Calculated properties

harmonic transition-state theory on rev-vdW-DF2 run on COOH* dissociation to CO2* + H* over the hexagonal MoSi2(10-11) surface with Si termination (remark: this method missed its lab check on barriers; the surface itself rearranges) finished: log10 of the forward rate coefficient in s⁻¹ at 200 °C = 5.1, log10 of the forward rate coefficient in s⁻¹ at 300 °C = 6.5, log10 of the forward rate coefficient in s⁻¹ at 400 °C = 7.5
harmonic transition-state theory on RPBE//rev-vdW-DF2 run on MoO(NH)(OH)Cl2* dissociation to MoO(OH)Cl2* + NH* on β-Mo2N(001) (Mo/N termination) (remark: a lower path, on which other bonds change too, may exist; a much lower path may exist) finished: log10 of the forward rate coefficient in s⁻¹ at 200 °C = -3.7, log10 of the forward rate coefficient in s⁻¹ at 300 °C = -0.6, log10 of the forward rate coefficient in s⁻¹ at 400 °C = 1.6, log10 kb (s⁻¹ per site, unit coverages) at 300 °C = -4.5